At the r²SCAN level, Ir$_2$TiZrCa in I$\bar{4}$m2, no. 119 shows a V$_{zz}$(Ca) of 1.65 ×10²¹ V/m², an asymmetry parameter η of the Ca EFG tensor of 0.00, an absolute value of the nuclear quadrupole coupling constant of calcium of 1.63 MHz, a highest ν$_{NQR}$(Ca) of 0.349 MHz, a V$_{zz}$(Zr) of 8.35 ×10²¹ V/m² and an asymmetry parameter η of the Zr EFG tensor of 0.00.
At the r²SCAN level, Ga$_3$ZnAg$_4$ in Immm, no. 71 shows a spectral width of the indefinite-permittivity range of 0.00 eV and an average interband ε₂ between 800 and 2500 nm of 56.